DFT results

When KRhTe2 (R-3m) is calculated with PBEsol0, the calculated largest E_g near the Fermi energy is 1.659 eV and the calculated gap between the highest occupied and lowest unoccupied levels is 1.659 eV.
When a (110)-cut slab of Pt8Pd (~12 Å slab cut parallel to the {100} planes of the cubic parent structure) is calculated with MS1, the calculated bandgap is 0.00 eV.
We ran SCAN0 on In3AlSbP2As (#46) and found that its calculated bandgap is 1.52 eV.
When a (10-10)-cut slab of Mg6MnGa2 (slab thickness of about 14 Å, surface indexed in the ordered cell) is calculated with PBEsol+DMFT (remark: not the ground state), the highest long-lived on-site d-electron moment in the paramagnetic (PM) phase is 3.235 μ_B and the largest equal-time local magnetic moment of any d shell is 3.381 μ_B.
We ran LDA on a 2D slab of TiBr2 (titanium dibromide) (#12) (1 ML) and found that its ionization potential (IP) is 4.47 eV.
When YPdSn (#157) is calculated with HISS, the density of states within about 0.4 eV of the Fermi energy is 0.305 states/eV per atom.
We ran r2SCAN+D3(BJ) on La4H8Br3Cl (#6) and found that its CBM effective mass is 2.48 m0.
We ran r2SCAN+SOC on Ta3MoAsP3 (#38) and found that its density of states within about 0.4 eV of the Fermi energy is 0.319 states/eV per atom.
We ran HSE12s on the (100) surface of TiNi2Al5 (#139) (5.9 Å thick) (remark: doubtful: it includes the strain energy of another functional's geometry) and found that its surface energy σ is 1.91 J/m2.
When CoTe (cobalt(II) telluride) (#129) is calculated with rVV10, the density of states within about 0.4 eV of the Fermi energy is 1.034 states/eV per atom.
When a neutral Al vacancy (site 2 of 3) in Al6PAs5 (P-4m2) (48-atom cell) is calculated with r²SCAN (remark: doubtful: the cell, or its vacuum, may be too small for this result), the calculated largest E_g near the Fermi energy is 1.206 eV and the calculated gap between the highest occupied and lowest unoccupied levels is 0.000 eV.
When W2Mo2Si6GeC9 (Pm) (close pair) is calculated with r2SCAN+SOC (remark: doubtful: it includes the strain energy of another functional's geometry), the defect–defect interaction energy (negative if attractive) is -1.065 eV.
When the (100) surface of Pt4Zn3Ga (#139) (6.0 Å thick) is calculated with r²SCAN, the surface energy σ is 1.65 J/m2.
We ran HSE06 on MgBiS2Br (#12) and found that its calculated bandgap is 3.02 eV.
We ran HSE06 on a neutral vacancy on the palladium sublattice (next to 7 Ag, 1 Mg and 4 Pd) in MgPd6Ag5 (#12) (36-atom cell, μ_i = μ_i(pure element)) (remark: doubtful: it includes the strain energy of another functional's geometry) and found that its defect formation energy is 1.14 eV.
When HfMn4P2 (#136) is calculated with r²SCAN, the formation energy is -0.51 eV atom⁻¹.
When neutral hydrogen at an interstitial site in Sr2FeTaO6 (#225) (30-atom cell, μ_i = μ_i(pure element)) is calculated with PBEsol (remark: not the ground state), the defect formation energy is 2.86 eV.
We ran r²SCAN on the (11-20) surface of CsHSe (R3m) (14.0 Å film) and found that its ionization potential (IP) is 4.54 eV.
When Sc4Sb3Te (#65) is calculated with WC, the density of states within about 0.4 eV of the Fermi energy is 0.364 states/eV per atom.
We ran r²SCAN on the (100) surface of PdAu2Zn6 (#12) (8.3 Å thick) and found that its average nearest-neighbor distance is 2.588 angstrom, its film thickness measured between the outermost atomic centers is 6.804 angstrom and its minimum interatomic distance is 2.567 angstrom.
We ran LDA on a neutral vacancy on the aluminum sublattice in TiCoAl2 (#123) (32-atom cell, μ_i = μ_i(pure element)) (remark: doubtful: it includes the strain energy of another functional's geometry) and found that its defect formation energy is 3.54 eV.
We ran r²SCAN on palladium at the germanium position (next to 3 Co and 6 Ti) in TiCoGe (#157) (site fraction 1/9) (remark: doubtful) and found that its density of states within about 0.4 eV of the Fermi energy is 0.534 states/eV per atom.
When In7GaSe6S2 (#156) is calculated with LDA, the calculated largest E_g near the Fermi energy is 0.284 eV and the calculated gap between the highest occupied and lowest unoccupied levels is 0.284 eV.
When a (100)-cut slab of CoCu2Al4 (≈12-Å-thick layer with the outermost Al substituted by Mg, indices in the ordered crystal's lattice basis) is calculated with r²SCAN, the density of states within about 0.2 eV of the Fermi energy is 0.510 states/eV per atom.
We ran LDA on the (010) surface of Zn2SnAs3 (#9) (6.1 Å thick) and found that its density of states within about 0.2 eV of the Fermi energy is 0.876 states/eV per atom.
We ran r²SCAN on the (10-10) surface of Y6GaAs2 (#189) (13.6 Å thick) and found that its vacuum work function is 2.95 eV.
When selenium at the phosphorus position (site 2 of 2) in RbP2H3O6 (#2) (site fraction 1/4) is calculated with HSE06, the calculated largest E_g near the Fermi energy is 2.900 eV, the calculated gap between the highest occupied and lowest unoccupied levels is 2.900 eV, the net spin magnetization integrated over the cell is 1 μ_B and the largest local spin magnetic moment μ_spin is 0.233 μ_B.
We ran r²SCAN on neutral carbon at an interstitial site in Ti2FeCoSb2 (#122) (periodic cell with 24 atoms) and found that its largest displacement magnitude among host-lattice atoms is 0.538 angstrom.
We ran SOGGA on neutral antisite copper on the cobalt sublattice in Ru2CoCu (#187) (36-atom cell, μ_i = μ_i(pure element)) (remark: doubtful: it includes the strain energy of another functional's geometry) and found that its defect formation energy is 0.86 eV.
When Ca2CrSbO6 (P21/c) is calculated with MACE-MPA-0 (machine-learned potential), the bulk modulus K is 150 GPa.
We ran HSE06 on the (110) surface of Cs2TlMnCl6 (Fm-3m) (7.5 Å film) and found that its ionization potential (IP) is 6.79 eV.
When Ta2Te5Se3 (#6) is calculated with r²SCAN, the density of states within about 0.4 eV of the Fermi energy is 0.297 states/eV per atom and the TaTe4–TaSe4 mixing energy (P4/mcc endmembers as reference) is -3.014 meV per atom.